Simulation summary

Calculations on the reaction O-SiH2(NHtBu)* + NH3 → O-SiH(NH2)(NHtBu)* + H2 (co-reactant's ligand exchange; following O-H* + SiH2(NHtBu)2 → O-SiH2(NHtBu)* + tBuNH2; the grafted Si is bonded to one O of the surface) on OH-terminated α-cristobalite SiO2(101) with 4.9 OH nm⁻² as single silanols (simulation cell of area 1.63 nm²) with HSE06-D3(BJ)//r2SCAN+rVV10 with a ωB97M-V cluster correction (remark: not checked against measurements) yield an adsorption energy before reaction (negative if bound) of -0.69 eV and a reaction energy (from the separated reactants to the separated products) of -0.71 eV.